{"formula": "monolayer of MoS2, then modified (S replaced by 2 O: 2.9 per nm²)", "case": "recoil ejection of S from the surface, single trajectory, S bonded to 4 Mo atoms of the slab and 2.17 Å lower than the highest atom, given 7.75 eV of kinetic energy along the outward normal, 1.40 nm² supercell, T = 0 K", "xc": "r²SCAN molecular dynamics", "magnetic moment within the S's atomic spheres (at 8.1 fs) [μB]": 0.01, "magnetic moment within the S's atomic spheres (at 17.57 fs) [μB]": 0.02, "magnetic moment within the S's atomic spheres (at 27.66 fs) [μB]": 0.30, "magnetic moment within the S's atomic spheres (at 43.21 fs) [μB]": 0.81, "magnetic moment within the S's atomic spheres (at 61.12 fs) [μB]": 0.99, "magnetic moment within the S's atomic spheres (at 82.12 fs) [μB]": 1.10}